Simulation summary

Q: What does PBEsol give for a (001)-oriented Ti4W surface in P21/m, no. 11 (6.9 Å thick film)?
A: The work function is 3.5 eV.

Task: estimate the r²SCAN result for Ru6RhAl7 in P4/mmm, no. 123.
Answer: bulk modulus 220 GPa

Q: What does r²SCAN give for the neutral Pd vacancy (V_Pd) (next to 4 Cu, 2 Hf and 6 Pd) in HfPd5Cu2 in C2/m, no. 12 (calculated in a cell of 32 atoms)?
A: The density of states within about 0.4 eV of the Fermi level is 0.281 states/eV per atom.

Task: estimate the r²SCAN result for Br incorporated on the S sublattice (Br_S) in Y5SnS4 in I4/m, no. 87 (1 out of 12).
Answer: lattice constant a 9.020 Å, lattice constant c 5.733 Å, mean distance from the doped site to its 6 nearest neighbours 3.058 Å and change in volume per atom 1.238 %